{"formula": "PtSnS4", "sg": "No. 156", "xc": "PBE+D3(BJ)", "energy of formation [eV per atom]": -0.48}
{"formula": "VTi3O8", "sg": "No. 8", "case": "biaxial ε∥ = -3%, (001) plane", "xc": "DFT (LDA)", "remark": "doubtful: the gap is so narrow that the bands may be crossed or inverted", "computed band gap [eV]": 0.14}
{"formula": "GaSc5YN7", "sg": "No. 8", "case": "biaxial ε∥ = +2.4%, (001) plane", "xc": "DFT-PBEsol", "remark": "doubtful: the gap is so narrow that the bands may be crossed or inverted", "computed band gap [eV]": 0.13}
{"formula": "AlB3N2As2", "sg": "P3m1", "xc": "SevenNet-0 (machine-learned potential)", "remark": "doubtful: it includes the strain energy of another functional's geometry", "energy of formation [eV per atom]": 0.12}
{"formula": "Sr2HfGeO6", "sg": "Fm-3m", "xc": "DFT-PBEsol", "mean electron mass [electron masses]": 0.37}
{"formula": "ordered Hf0.5Zr0.5O2", "sg": "No. 115", "xc": "SevenNet-0 (machine-learned potential)", "volume [Å³ per atom]": 11.5}
{"formula": "HfSc2BaO6", "sg": "No. 123", "xc": "DFT-PBEsol", "volume [Å³ per atom]": 12.7}
{"formula": "MoPtSe4", "sg": "Cmmm", "xc": "r²SCAN+rVV10", "remark": "doubtful: it includes the strain energy of another functional's geometry", "energy of formation [eV per atom]": -0.20}
{"formula": "YInSc5N7", "sg": "Cm", "xc": "GLLB-SC", "computed band gap [eV]": 1.84}
{"formula": "Nb4CN3", "sg": "Pmm2", "xc": "DFT-PBEsol", "density of states within about 0.4 eV of the Fermi level [states/eV per atom]": 0.325}
{"formula": "In3AlPSb3", "sg": "No. 160", "xc": "PET-OMat-S+D3(BJ) (machine-learned potential)", "volume [Å³ per atom]": 30.9}
{"formula": "ordered AlSb0.5As0.5", "sg": "No. 115", "xc": "DFT-r2SCAN", "remark": "without LO-TO splitting", "top optical phonon [cm⁻¹]": 364}